Simulation summary

| Crystal | System | Method | Remark | Result |
|---|---|---|---|---|
| bulk ZnO (P63mc) in which silicon occupies 6.25% of the zinc positions (impurity density 2.6×10²¹ cm⁻³) | periodic array of neutral dopants, at the undoped r2SCAN lattice, no spin-orbit coupling | HSE06 on r2SCAN geometries | not checked against measurements; the Fermi level is uncertain | Fermi level position above the CBM 2.497 eV |
| the gas-phase dissociative electron attachment e⁻ + TaBr5 → TaBr4⁻ + Br | - | CCSD(T)//ωB97X-D3(BJ) | not checked against measurements; a large triples correction | thermodynamic threshold (T = 0 K) 0.67 eV |
| 4-cation-layer unsupported (101) slab of anatase TiO₂ (space group I41/amd) | 2×1 cell, with 2 × (O replaced by NH) on each face per 39 Å² cell | r2SCAN+rVV10 | not checked against measurements; sensitive to the arrangement of H; the k-mesh can miss a band edge | E_vac − E_CBM(bulk) averaged over both faces 3.90 eV |
| the aqueous cleavage of the Si-O bond of Si(OH)-O at a corner of the cage Si4O6, whose other corners bear H (a cluster model of SiO2) by HF2⁻ | 3 further explicit waters, etchant at 1 mol/L, associative path | PBE0-D3(BJ)/SMD//B3LYP-D4 | this method missed its lab check | Gibbs free energy of the reactant complex relative to the separated reactants at 25 °C 12.5 kJ mol⁻¹; Gibbs free energy of the first transition state (Si-F bond formation) relative to the separated reactants at 25 °C 38.1 kJ mol⁻¹; G(adduct intermediate) − G(separated reactants) at 25 °C 10.8 kJ mol⁻¹; relative free energy of TS2 at 25 °C (Si-O cleavage, separated reactants taken as zero) 21.2 kJ mol⁻¹; Gibbs energy ΔG of the post-reactive complex relative to the reactants at infinite separation (25 °C) -62.5 kJ mol⁻¹ |
| non-crystalline Si₂N₂O | one H2O molecule, at one cell's bottleneck, in a ring of 7 Si, 5 N and 2 O atoms, centred 1.89 Å from the nearest atom of the undisturbed glass, closest contact H to O 1.29 Å, at the transition state | r2SCAN+rVV10 | a learned potential made the glass; for the intact gas, which may also react with the glass | highest harmonic vibrational wavenumber of the guest in the rigid glass 2960 cm⁻¹; 2nd highest harmonic frequency from the guest-only partial Hessian 2390 cm⁻¹; 3rd highest harmonic frequency of the guest (host atoms fixed) 1790 cm⁻¹; 4th highest harmonic frequency of the guest (host atoms fixed) 1210 cm⁻¹; 5th highest harmonic frequency of the guest (host atoms fixed) 930 cm⁻¹; 6th highest harmonic frequency of the guest (host atoms fixed) 760 cm⁻¹ |
| the aqueous cleavage of the Si-O bond of SiH-O at a corner of the cage Si4O6, whose other corners bear H (a cluster model of hydrogen silsesquioxane) by HF with H3O⁺ | 3 further explicit waters, etchant at 1 mol/L, its parts already together, associative path | ωB97M-V/C-PCM//B3LYP-D4 | this method missed its lab check | Gibbs free energy of the reactant complex relative to the separated reactants at 25 °C 39.2 kJ mol⁻¹; ΔG_TS1 referenced to the separate reactants (Si–F bond making and H transfer, T = 25 °C) 59.7 kJ mol⁻¹; G(adduct intermediate) − G(separated reactants) at 25 °C 57.8 kJ mol⁻¹; Gibbs energy ΔG of the post-reactive complex relative to the reactants at infinite separation (25 °C) -52.8 kJ mol⁻¹ |
| F⁻-mediated aqueous Si–N bond hydrolysis in the SiF₃-N(SiH₃)₂ cluster model of SiN_x | 3 further explicit waters, etchant at 1 mol/L, an alternative to the lowest path found, associative path | LC-ωPBE-D3(BJ)/SMD//B3LYP-D4 | this method missed its lab check; ωB97M-V's Si-N barriers are far below those from measured etch rates | largest free energy barrier at 25 °C measured from the reactants or any preceding minimum 74.7 kJ mol⁻¹ |
| w-aluminum nitride | Zn interstitial (Znᵢ), charge +2, no free-carrier scattering, 1e20 defects/cm³, 300 K, relaxation-time approximation | r2SCAN + T-matrix and Boltzmann transport | this method missed its lab check on dopants that give free carriers; the defect's scattering is probably a little low | phonon frequency at 50% cumulative lattice thermal conductivity 4.4 THz; phonon mean free path at 50% cumulative thermal conductivity 130 nm |